* Na$_2$SrSnTe$_4$ (I-42m): r2SCAN+rVV10 density 4.49 g/cm³, cohesive energy 3.18 eV/atom
* NbO$_2$ (niobium(IV) oxide) (P2$_1$/c), NM calculation: r2SCAN+rVV10 density 6.47 g/cm³, cohesive energy 6.95 eV/atom, states at Fermi level 0.218 per eV per atom; vs lab value: NbO2 (I41/a): density = 5.9 g/cm³ (single crystal, 293 K); NbO2 (tetragonal, I41/a): cohesive energy = 6.9272 eV per atom (0 K)
* CaZn2P2 (P-3m1): r²SCAN density 4.07 g/cm³, energy above competing phases -105 meV/atom, cohesive energy 3.21 eV/atom
* TiMnCo3Sn2 (R-3m): r²SCAN density 8.13 g/cm³, cohesive energy 4.28 eV/atom, states at Fermi level 0.326 per eV per atom